With SCAN, we obtain for Y2PS in P4/mmm (remark: doubtful: it includes the strain energy of another functional's geometry) an alloy formation enthalpy from the Fm-3m parent compounds YS and YP of -64.22 meV per atom.
Calculations on Y4PS3 in Pm-3m with AM05 (remark: doubtful: it includes the strain energy of another functional's geometry) yield an alloy formation enthalpy from the Fm-3m parent compounds YS and YP of -43.57 meV per atom.